First-principles data

crystal  symmetry  case  functional  result
niobium nitride  P-6m2  vacancy-assisted tin migration, Nb-site substitutional–vacancy pair, vacancy also on the Nb site  DFT-r2SCAN  Bader charge of Sn (in the lowest state) 1.24 e; magnetic moment of Sn (in the lowest state) 0 μB; relaxation volume (in the lowest state) 0.5 Å³; shortest Sn-N distance (in the lowest state) 2.21 Å
Ti2CN  I41/amd  added Sn atom, an ordered alloy, having taken the site of one N, which it pushed off  DFT-r2SCAN  Bader charge of Sn -0.29 e; magnetic moment of Sn 0 μB; relaxation volume 30.0 Å³; shortest Sn-C distance 2.15 Å; shortest Sn-Ti distance 2.45 Å
Ti3SiC2  P63/mmc  Sn migration by the interstitial mechanism  DFT-r2SCAN  Bader charge of Sn (at the transition state) -0.54 e; magnetic moment of Sn (at the transition state) 0 μB; relaxation volume (at the transition state) 19.9 Å³; shortest Sn-Ti distance (at the transition state) 2.59 Å; shortest Sn-Si distance (at the transition state) 2.64 Å; shortest Sn-C distance (at the transition state) 3.24 Å
divanadium nitride  P-31m  Sn_{i} migration  DFT-r2SCAN  Bader charge of Sn (in the lowest state) -0.89 e; magnetic moment of Sn (in the lowest state) 0 μB; relaxation volume (in the lowest state) 24.5 Å³; shortest Sn-V distance (in the lowest state) 2.38 Å